crystal	case	theory	remark	net per-cycle W growth at 100 °C [atoms/nm²]	net per-cycle W growth at 200 °C [atoms/nm²]	net per-cycle W growth at 300 °C [atoms/nm²]
WOCl4/SiH(CH3)3 thermal ALD process for W on W(110)	doses: 10 Pa for 2 s then 100 Pa for 10 s, with 5 s purges	a mean-field microkinetic model on r2SCAN+rVV10//rev-vdW-DF2 (worse than guessing on published processes)	this model missed its lab check; saturation is unsure, as dense layers rebuild the surface; no growth of W, with solid C favoured; that may be false, as this functional puts deposition too far uphill	0.00	0.00	0.00